Simulation summary

Within DFT (PBEsol), hafnium vanadium aluminum carbide (HfV₃Al₂C₂) (P3m1) is found to have a frequency of the lowest Γ-point optical mode (negative values denote imaginary frequencies) of 86.08 cm-1, a phonon-induced electrical resistivity parallel to the basal plane at 300 K of 22.95 μΩ·cm, a phonon-limited electrical resistivity ρ_c at 300 K of 50.72 μΩ·cm, an EPC constant λ of 0.266 and an electron mean free path (EMFP) at 300 K of 6.270 nm. ScTaO4 (I41md) was studied in DFT (PBEsol), where its enthalpy of formation equals -3.24 eV atom⁻¹. barium hafnium tantalum oxide (Ba₂HfTaO₆) (Fm3̄m) was studied in SevenNet-0 (machine-learned potential), where its isotropic shear modulus μ (Hill approximation) equals 73.47 GPa, its polycrystalline Young's modulus (Hill) equals 190.3 GPa, its elastic tensor component C11 equals 281.6 GPa, its elastic tensor component C12 equals 91.15 GPa, its elastic tensor component C44 equals 61.71 GPa and its ν (Hill average) equals 0.295. Sr₂YLuAg₂Se₆ (Cm) was studied in r²SCAN-L, where its theoretical bandgap equals 0.96 eV. Within HSE06 hybrid DFT, MgLaNO (Pmc2₁) (remark: without LO-TO splitting) is found to have a highest optical phonon frequency at Γ of 529 cm-1. gadolinium gallium oxide (GdGaO₃) (R3̄c) (fixed GdAlO₃ cell) was studied in LDA+U, where its maximum local spin moment equals 6.862 μ_B. NiMo3Se8 (R-3) was studied in r2SCAN meta-GGA (remark: doubtful), where its average volume per atom equals 20.0 Å³ per atom. Y3Ru2Au (P4/mmm) (+1.5% uniaxial strain along [100]) was studied in HSE06 hybrid DFT, where its frequency of the lowest Γ-point optical mode (negative values denote imaginary frequencies) equals 65.21 cm-1.